Calculated properties

SiO₂ on Si₀.₅Ge₀.₅(001) with the in-plane lattice parameter of the Si₀.₅Ge₀.₅ fixed to that of Si, Si dangling bond (backed by two Si and one Ge, a model of the Pb1 centre) near the interface, 1.0 Å into the Si0.5Ge0.5 from interface 1, total charge -1, reaction: Si-H → bare Si + H in a nearby bond / r²SCAN + harmonic transition-state theory (remark: one path at one site in one model; the bonds that change differ from those named; only H's modes are counted; no tunnelling; the same calculation in HSE06 missed its lab check) / KIE (kH/kD) of the reverse reaction at 125 °C: 2.5 / KIE (kH/kD) of the reverse reaction at 400 °C: 1.8
N vacancy near the interface of SiO₂ on the polar faces of Al₀.₂₅Ga₀.₇₅N, 3.9 Å into the Al0.25Ga0.75N from interface 1, the metal face, (0001), of Al0.25Ga0.75N against SiO2, total charge +2, reaction: H in the N vacancy → the vacancy + H on a nearby anion / r²SCAN + harmonic transition-state theory (remark: one path at one site in one model; the products have a lower arrangement; only H's modes are counted; no tunnelling; not checked against measurements) / KIE (kH/kD) of the reverse reaction at 125 °C: 4.6 / KIE (kH/kD) of the reverse reaction at 400 °C: 2.5
•Si≡O_3 centre near the Si(001)/SiO₂ interface (model 2), 2.6 Å into the amorphous SiO2 from interface 1, total charge 0, reaction: Si• + NH3 → Si-NH2 + H / r²SCAN + harmonic transition-state theory (remark: one path at one site in one model; the bonds that change differ from those named; the released atom ends up bonded, not free; only one step of a longer route, starting from an intermediate; only H's modes are counted; no tunnelling; not checked against measurements) / KIE (kH/kD) of the reverse reaction at 125 °C: 2.3 / KIE (kH/kD) of the reverse reaction at 400 °C: 2.1